According to PBEsol, the (110) surface of MoNTa (P4/nmm) (10.8 Å slab) has a work function of 3.87 eV. According to HSE06, the (110) surface of PdZn₅ (Amm2) (4.6 Å slab) has a work function of 4.43 eV. According to r²SCAN+SOC, the (100) surface of TiRhPtAu (I-4m2) (7.9 Å film) has a work function of 4.61 eV. At the LDA level, the (110) surface of ordered YIn₀.₂Al₀.₈ (P4/mmm) (10.1 Å slab) shows a work function of 3.60 eV. According to PBEsol, the (110) surface of AgIn₄Mg₅ (P4/mmm) (6.9 Å slab) has a work function of 4.00 eV. At the r²SCAN level, a 2D sheet of Ag₂Br₆Mo (R3̄) (layer count 1) shows a work function of 6.32 eV. According to HISS+SOC, the (101̄0) surface of Al₃Ca₃PtSn₂ (P6̄2m) (18.8 Å slab) has a work function of 3.39 eV. According to vdW-DF3-opt2, the (112̄0) surface of AuY₃Zn₂ (P3̄m1) (12.5 Å slab) has a work function of 3.76 eV.